Simulation summary

Within HSE06 hybrid DFT, an O interstitial complexed with Si substituting for Hf in ferroelectric orthorhombic HfO2 (charge +1, spin 1/2, about C1 symmetry, nucleus: Hf with 8 O at 2.03 to 2.87 Å, 2.87 Å from the atom with the most spin) (remark: the electron may be partly the host's own; the isotropic part lacks core polarization) is found to have a ¹⁷⁷Hf HFC principal value A_ii (lowest in magnitude) of -1.52 MHz, a ¹⁷⁷Hf A-tensor eigenvalue of intermediate magnitude of 1.54 MHz and a ¹⁷⁷Hf principal hyperfine coupling constant (largest in magnitude) of -1.64 MHz.
Within HSE06 hybrid DFT, Cr substituting for Hf in ordered Hf0.5Zr0.5O2 [#7] (polar orthorhombic phase, Hf and Zr in alternate (001) planes, charge -1, spin 3/2, about C1 symmetry, nucleus: Hf with 7 O at 2.04 to 2.26 Å, 3.43 Å from the atom with the most spin) (remark: hardly checked against measurements for such a metal; the isotropic part lacks core polarization) is found to have a ¹⁷⁷Hf HFC principal value A_ii (lowest in magnitude) of 1.63 MHz, a ¹⁷⁷Hf A-tensor eigenvalue of intermediate magnitude of 1.76 MHz and a ¹⁷⁷Hf principal hyperfine coupling constant (largest in magnitude) of 2.22 MHz.